Crystal; Space group; System; Theory; Remark; Result
low-cristobalite SiO2 (101) facet terminated by single silanols at 4.9/nm²; -; "surface O atom (bonded to Si, and to B of the adsorbate; 0.3 Å below the adsorbate-free surface's top heavy atom) beside the adsorbed product of the step O-BCl2* + NH3 → O-BCl(NH2)* + HCl (earlier: BCl3 binds at O-H and loses Cl as HCl), coverage = 0.61/nm2"; r2SCAN on r2SCAN+rVV10 geometries; the product may have lower forms; "Bader charge of O (ground state) -1.62 e; Bader charge of O (with the core hole, counting its charge) -0.91 e"
monoclinic hafnium oxide; P2_1/c, No. 14; Zr(Hf)–O(i), charge state -2; r²SCAN; -; "Bader charge of O (one atom 1.0 Å from the defect's centre) -1.27 e; Bader charge of O (one atom 2.0 Å from the defect's centre) -1.28 e; Bader charge of O (one atom 2.1 Å from the defect's centre) -1.28 e; Bader charge of O (one atom 2.4 Å from the defect's centre) -1.37 e; Bader charge of O (one atom 2.6 Å from the defect's centre) -1.30 e; Bader charge of Hf (one atom 2.6 Å from the defect's centre) 2.62 e"